TiPt3Cu2 [Cmmm]
functional: r²SCAN
electronic density of states near the Fermi level (within about 0.2 eV): 0.370 states/eV per atom

Ba2CoAuN [P4/mmm], +1% biaxial strain in the (001) plane, other dimensions held
functional: PBEsol
electronic density of states near the Fermi level (within about 0.2 eV): 0.467 states/eV per atom
energy relative to the unstrained structure: 1.867 meV atom⁻¹
mean in-plane normal stress in the tension-positive convention: 1.401 GPa

Hf1 In1 N4 Ti2 [P2/m], +2.25% [001]/[010] shear strain
functional: LDA
electronic density of states near the Fermi level (within about 0.2 eV): 0.485 states/eV per atom

α-Ta2C [P-3m1], biaxially strained by -3% in the (10-10) plane
functional: v2-sregTM
electronic density of states near the Fermi level (within about 0.2 eV): 0.230 states/eV per atom

TaZn8 [I4/mmm], on the lattice of TaAu8
functional: TM
electronic density of states near the Fermi level (within about 0.2 eV): 0.346 states/eV per atom

Co4 Mo1 Rh1 Ru1 Ta1 [Amm2]
functional: MS-PBEl
electronic density of states near the Fermi level (within about 0.2 eV): 0.691 states/eV per atom

PtAu4Cu3 [Pmmm]
functional: PBEsol
electronic density of states near the Fermi level (within about 0.2 eV): 0.330 states/eV per atom

Ba1 Co3 Cu2 [P6/mmm]
functional: PBEsol+SOC
electronic density of states near the Fermi level (within about 0.2 eV): 1.007 states/eV per atom
largest on-site spin moment: 1.532 μB
magnitude of the largest atomic orbital magnetic moment: 0.121 μB